{"compound": "Al₂Au", "space_group": "Fm-3m", "system": "point defect Cd_{Au}", "method": "DFT (r2SCAN)", "Bader charge on Cd [e]": -2.36, "atomic magnetic moment of cadmium [μ_B]": 0, "relaxation volume [Å^3]": 5.8, "minimum Cd-Al distance [Å]": 2.69}
{"compound": "bond scission of adsorbed CH₃NC(CH₃)NCH that gives CH₃NC(CH₃)NC* and H* on cobalt (0001)", "method": "r2SCAN+rVV10//rev-vdW-DF2", "remark": "not checked against measurements", "reaction energy with each species adsorbed separately [eV]": -0.09}
{"compound": "F-adsorbed Cu(100) (θ = 3.9 F/nm², initially adsorbate-free surface)", "system": "1.01 nm² cell", "method": "rev-vdW-DF2//r2SCAN+rVV10", "remark": "r2SCAN+rVV10 missed its lab check on level shifts", "electron work function [eV]": 5.85, "work function shift with respect to the unmodified surface [eV]": 1.09}
{"compound": "Ir(111) with a quarter monolayer of O adsorbed at fcc hollows in a (2×2) pattern", "system": "F atom (bonded to Ta; F-Ta 1.88 Å) of intact adsorbed TaF5, coverage 0.98 per nm²", "method": "r2SCAN on r2SCAN+rVV10 geometries", "remark": "a bond of the surface opens", "initial-state Bader charge of F (no core hole) [e]": -0.64, "Bader charge of F with the core hole (hole charge included) [e]": 0.04, "change in adsorbate Bader electron population from the ground state to the core-hole state (overestimates electron transfer)": 0.53}
{"compound": "hexagonal La₂O₃", "space_group": "P-3m1", "system": "(F_{O}–Vac_{O}) defect complex, charge -2, spin 3/2, on the O site with 6 La at a mean 2.73 Å and the O site with 4 La at a mean 2.39 Å, about Cs symmetry, nucleus: F with 6 La at 2.64 to 2.96 Å and 1 O at 2.97 Å, part of the defect, 2.91 Å from the atom with the most spin", "method": "r2SCAN on HSE06 geometries", "remark": "the ground state is unsure; in a test radical the isotropic part was over 25% off the all-electron value", "Fermi contact hyperfine constant for ¹⁹F [MHz]": 25.8, "axial component b of the fluorine-19 hyperfine interaction (A∥ = a_iso + 2b) [MHz]": 3.86}
{"compound": "low quartz (SiO₂)", "system": "(Ge_{Si}–Zr_{Si}) defect complex, charge -1, spin 1/2, about C1 symmetry, nucleus: Si with 4 O at 1.59 to 1.64 Å, 3.08 Å from the atom with the most spin", "method": "DD-PBE0 on HSE06 geometries", "remark": "a lower, rearranged state exists; the isotropic part lacks core polarization", "Fermi-contact hyperfine coupling a for silicon-29 [MHz]": -16.1, "axial spin-dipolar term b of the ²⁹Si A-tensor (A∥ = a_iso + 2b) [MHz]": -2.17}
{"compound": "anatase TiO₂", "space_group": "I4₁/amd", "system": "point defect Mn_{Ti}, net spin 3 μB at charge 0 and 4 μB at charge -1", "method": "DD-r2SCAN", "remark": "such values missed their lab check", "classical (Franck-Condon) emission energy for radiative electron capture at charge 0 [eV]": 0.38, "Franck-Condon photoionization energy for electron release from charge -1 [eV]": 2.58}
{"compound": "LaCl₃ surface with (10-10) orientation", "system": "reaction La(PEt3)2* + 3 Cl* → La vacancy + LaCl3(PEt3)2(g) at a top La atom (originally bonded to 8 Cl), 1.96 nm² cell", "method": "r2SCAN+rVV10", "remark": "not checked against measurements; a state may be metastable", "etch product desorption energy [eV]": 4.26}
{"compound": "the aqueous oxidation of the Si-H bond of Si(SiH3)2(OH)-H (a cluster model of silicon) by ClO⁻", "system": "3 further explicit waters, etchant at 1 mol/L, multistep oxidation", "method": "ωB97M-V/SMD//B3LYP-D4", "remark": "this method missed its lab check; only the oxidant's O transfer was searched, and its Cl transfer may be much faster", "activation free energy at 25 °C (largest rise from the reactants or any earlier minimum) [kJ/mol]": 70.9, "lg(k/s⁻¹) per bond from Eyring theory at 25 °C and c(etchant) = 1 mol/L": 0.4, "Eyring log(k2/M⁻¹ s⁻¹) per bond at 25 °C and infinite dilution": 0.4}
{"compound": "the reaction N2H4* → 2 NH2* on Mo(321) precovered with 2.7 CH2CHCH2 per nm²", "system": "1.11 nm² cell", "method": "RPBE//rev-vdW-DF2", "remark": "not checked against measurements; the layer rearranges into a higher form than its reference, and a lower one may exist", "reaction energy with each species adsorbed separately [eV]": -2.97}
{"compound": "gas-phase ligand exchange between Nb(N(CH₃)₂)5 and SiH₂Cl₂ giving Nb(N(CH₃)₂)4Cl and SiH₂ClN(CH₃)₂", "method": "PBE0-D3(BJ)//ωB97X-D3(BJ)", "remark": "not checked against measurements", "Δ‡H at 298 K (singlet PES, referenced to separated reactants) [kJ/mol]": 12.6}
{"compound": "elementary step acac* + N₂H₄* -> Hacac* + NH₂NH* on the Pt(111) surface", "system": "Hacac: acetylacetone (enol), acac: acetylacetonate", "method": "harmonic transition-state theory on rev-vdW-DF2", "remark": "this method missed its lab check on barriers; a lower minimum lies just before the saddle", "common logarithm of the rate constant of the forward reaction in s⁻¹ per site, at 200 °C and unit coverages": 11.5, "common logarithm of the rate constant of the forward reaction in s⁻¹ per site, at 300 °C and unit coverages": 11.5, "common logarithm of the rate constant of the forward reaction in s⁻¹ per site, at 400 °C and unit coverages": 11.5}
{"compound": "initially bare MgO(100), with O replaced by 2 F at 5.7 per nm²", "system": "recoil ejection of F from the surface, kick along the outward normal to the F atom, which has 3 F-Mg bonds to the surface and is outermost, 1.41 nm² cell at 0 K", "method": "r2SCAN molecular dynamics", "remark": "not checked against measurements; the fragment may still share charge with the slab where its flight was stopped", "outward kinetic energy of the emitted fluorine atom far from the surface, estimated for a recoil of 10.26 eV [eV]": 0.43}
{"compound": "GeTe", "space_group": "R3m", "system": "polar rhombohedral structure, in shear on (01-1-1) along [10-11], other stresses relaxed", "method": "DFT (r2SCAN)", "strain normal to the shear plane at 1.4% shear strain [%]": -0.3, "strain normal to the shear plane at 2.4% shear strain [%]": -0.5, "strain normal to the shear plane at 3% shear strain [%]": -0.5, "strain normal to the shear plane at 3.5% shear strain [%]": -0.6, "strain normal to the shear plane at 3.9% shear strain [%]": -0.6}
{"compound": "monolayer WSe₂ capped with amorphous Al₂O₃", "system": "O atom (bonded to 2 Al at 1.74 to 1.84 Å with an angle of 106°; 0.0 Å from the defect's centre; 1.4 Å into the amorphous Al2O3 from the interface) at an O dangling bond (backed by one Al) (charge -1; 1.4 Å into the amorphous Al2O3 from the interface) in a stack", "method": "r2SCAN ΔSCF on HSE06+D3(BJ) geometries", "remark": "atoms' shifts narrowly missed their lab check; one small model of the interface; includes a wider rearrangement of the stack; a bond of the stack has broken", "O 1s core-level shift relative to the same atom in the defect-free structure [eV]": -2.03}
{"compound": "a Si vacancy near the interface of SiO2 on 4H-SiC(1-100)", "system": "1.1 Å into the 4H-SiC from interface 2, at a site bonded to 3 C + 1 O, Fermi level at the VBM of 4H-SiC, against Si", "method": "hybrid DFT (HSE06)", "remark": "one site in one model; the defect moves or rebonds away from this site; not checked against measurements", "E_form(q = +2) [eV]": 4.58, "E_form(q = +1) [eV]": 5.94, "E_form(q = 0) [eV]": 7.74}
{"compound": "clean silicon (111) surface with its 2×2 adatom–rest-atom reconstruction", "system": "C atom (bonded to 3 H and C) of intact adsorbed EtSH, coverage 0.65 per nm²", "method": "HSE06 ΔSCF on r2SCAN+rVV10 geometries", "remark": "its lab check passed, but had no case like this; the real surface's full reconstruction is left out; at best metastable, as a reacted form is lower", "C 1s BE (vs. E_vac of the adsorbate-free surface, one-point calibration to experiment) [eV]": 290.49}
{"compound": "a-Ga-Zn-O (cation ratio Ga:Zn = 1:1)", "system": "H atom (neighbours Zn at 1.73 Å (which has 3 O), Zn at 1.78 Å (4 O), Ga at 2.09 Å (4 O); nearest O at 2.53 and 2.53 Å) at an O vacancy holding one H (charge +1; as H on metal; the missing O was bonded to 1 Ga and 3 Zn; nearest metals Zn at 1.7 Å, Zn at 2.0 Å, Ga at 2.1 Å, Zn at 2.9 Å and Ga at 3.4 Å)", "method": "LAK on r2SCAN geometries", "remark": "such values missed their lab check, which had only other elements; a learned potential made the glass", "nuclear quadrupole coupling constant C_Q of ²H [MHz]": 0.048, "EFG tensor asymmetry": 0.81}
{"compound": "beta-Ga₂O₃", "system": "point defect K_{Ga}, on the Ga site with 6 O neighbours at a mean 2.00 Å, net spin 1 μB at charge -1 and 0 μB at charge -2", "method": "DFT (r2SCAN)", "remark": "one charge is never the lowest (negative U); the host also self-traps holes; from an extrapolated curve; such barriers missed their lab check, and real ones can be far lower", "height of the crossing point above the initial-state minimum in the configuration coordinate diagram, hole capture at q = -2 [eV]": 0.08}
{"compound": "gas-phase dissociation BCpMe2⁻ → BCpMe⁻ + CH3", "method": "ωB97M-V//ωB97X-D3(BJ)", "remark": "not checked against measurements", "dissociation energy at 0 K [eV]": 3.01}
{"compound": "6-atom tungsten nucleus on the clean IrO₂(110) surface", "system": "lowest heaped or upright form", "method": "r2SCAN+rVV10", "remark": "may include a change of the surface itself; the thin slab distorts", "closest W···W contact within the cluster [Å]": 2.46, "shortest bond length to surface O [Å]": 1.92, "cluster net charge from Bader analysis [e]": 4.73, "cluster net spin magnetic moment from Hirshfeld analysis [μ_B]": 2.1, "adhesion energy relative to the free cluster frozen in its supported geometry (positive = bound) [eV]": 23.51}
{"compound": "HfS2 (P-3m1) with P on 5.56% of the S sites (1.7×10²¹ cm⁻³)", "system": "bulk layered crystal, periodic array of neutral dopants, at the undoped r2SCAN+rVV10 lattice, no spin-orbit coupling", "method": "LAK on r2SCAN+rVV10 geometries", "remark": "not checked against measurements; the valence band edge is ill-defined", "doping-induced shift of the lowest level of the split valence band edge (minority spin) [eV]": -0.259, "spectral weight of the lowest VBM-derived level (minority spin) [%]": 35, "ΔE on doping, 2nd-lowest split VBM level (minority spin) [eV]": -0.090, "spectral weight of the second-lowest minority-spin level derived from the valence-band edge [%]": 12, "doping-induced shift of the third-lowest split valence-band-edge level in the minority-spin channel [eV]": 0.565, "relative spectral weight of the third-lowest level of the split VB edge, minority spin [%]": 50}
{"compound": "gas-phase ligand-exchange reaction MoO₂Cl₂ + BBr₃ → MoO₂BrCl + BBr₂Cl", "method": "PW6B95-D3(BJ)//ωB97X-D3(BJ)", "remark": "not checked against measurements", "H(TS) − ΣH(isolated starting reactants) at 298 K for step 1 of 2 on the singlet path [kJ/mol]": 30.2}
{"compound": "In-Ga-Zn oxide (amorphous, 5:1:6 metal atomic ratio)", "system": "Zn atom (with a share of the trapped electrons; neighbours O at 1.87, 2.04 and 2.10 Å; nearest metal In at 2.52 Å; 3.88 Å from the defect) at interstitial H (charge -1; as a hydroxyl; nearest metals Zn at 2.3 Å, Zn at 2.6 Å, In at 2.7 Å, In at 2.9 Å and In at 2.9 Å)", "method": "LAK ΔSCF on r2SCAN geometries", "remark": "not checked against measurements; a learned potential made the glass; it may ionize in a larger cell; metals trap two of the electrons, and in HSE06 such forms are almost never as stable as charge +1; includes a lasting rearrangement of the glass; without the cell's charged background, about 0.2 eV higher per unit of positive charge", "Zn 2p chemical shift in binding energy, referenced to the average of all Zn sites in the defect-free film [eV]": -0.11}
{"compound": "Rh(CH₂CHCHCH₂) + O → Rh(CH₂CHCHCH) + OH reaction with all species adsorbed on Rh(100)", "method": "RPBE//rev-vdW-DF2", "remark": "this method puts whole depositions too far uphill", "reaction energy with each species adsorbed separately [eV]": -0.03}
{"compound": "antiferrodistortive TiSrO₃", "system": "point defect Ag_{Ti}, charge 0, spin 1/2, about C1 symmetry, nucleus: O with 1 Ag at 1.97 Å, 1 Ti at 2.02 Å and 3 Sr at 2.59 to 2.83 Å, 1.97 Å from the atom with the most spin", "method": "hybrid DFT (HSE06)", "remark": "this charge is never the stable one; some of the distortion may be the host's own", "principal component of A(¹⁷O) with the smallest absolute value [MHz]": -6.62, "oxygen-17 hyperfine interaction tensor eigenvalue with the middle absolute value [MHz]": -6.67, "¹⁷O HFC principal value Aii (greatest in magnitude) [MHz]": -28.2, "core contribution to the ¹⁷O Fermi contact term [MHz]": 5.50}
{"compound": "P63mc phase of ZnO incorporating 1.2×10²¹ Mn atoms per cm³ in place of 2.78% of its Zn atoms", "system": "periodic array of neutral dopants, at the undoped r2SCAN lattice, no spin-orbit coupling", "method": "DFT (r2SCAN)", "remark": "not checked against measurements", "conduction-band velocity normalised to the undoped value, after correction for supercell folding, at the energy to which one electron per dopant would fill the band": 1, "retained spectral weight (unfolded conduction band, at the level for 1 electron/dopant) [%]": 99, "site-projected CB weight on Mn (at the filling level for 1 electron/dopant) [%]": 1.1, "projected weight of the undoped conduction band on the atom to be replaced, at the level one electron per dopant would reach [%]": 1.2}
{"compound": "diffusion of the pair of substitutional S and a vacancy on Ni sites along the Σ9 (221)[1-10] symmetric tilt grain boundary in CsCl-type NiAl", "method": "DFT (r2SCAN)", "remark": "not checked against measurements; a path might leave an antisite behind; a lower path may exist", "diffusion barrier along [1-10] [eV]": 2.07, "diffusion barrier along [11-4] [eV]": 2.60, "excess migration barrier over bulk for the easiest direction [eV]": -0.81, "migration barrier in the easiest direction minus the bulk's, plus the segregation energy [eV]": -2.27}
{"compound": "substitutional Mn_Si at the coincidence-site interface of C54-structure TiSi₂(001) with wurtzite-structure AlN(000-1) terminated by N", "system": "one solute atom per 0.79 nm², matched at 4:9 surface cells, rotated by 0.1°, AlN strained by 2.5% and 1.9%, with a the shortest axis and c the longest", "method": "DFT (r2SCAN)", "remark": "this method missed its lab check; an idealized interface, with no sites tried inside the AlN; the conductor would break within itself first; the fracture surfaces are metastable", "ΔW_sep per solute atom (Rice-Wang), solute on the TiSi₂ fracture surface, negative for embrittlement [eV]": 0.20, "ΔW_sep/A, solute on the TiSi₂ fracture surface [J m-2]": 0.04}
{"compound": "the gas-phase dissociative ionization e⁻ + FeCpMe(CO)2 → FeMe(CO)2⁺ + Cp + 2 e⁻", "method": "B2GP-PLYP-D3(BJ)//ωB97X-D3(BJ)", "remark": "not checked against measurements; a ground state's spin is unsure", "thermochemical threshold Eth(0 K) [eV]": 11.79}
{"compound": "Aurivillius-phase Ta₂Bi₂SrO₉", "space_group": "Cmc2₁", "system": "point defect In_{Bi}", "method": "DFT (r2SCAN)", "Bader charge of the In atom in charge state 0 [e]": 1.98, "Bader charge of the In atom in charge state -2 [e]": 0.83}
{"compound": "F on N's site with added H near the interface of Al2O3 on GaN(0001)", "system": "6.2 Å into the GaN from interface 1, the Ga face, (0001), of GaN against Al2O3", "method": "hybrid DFT (HSE06)", "remark": "one site in one model; shallow levels aren't counted", "stable defect charge at EF − EV = 0, with EV that of GaN [e]": 3, "stable charge state at the CBM of GaN [e]": 1}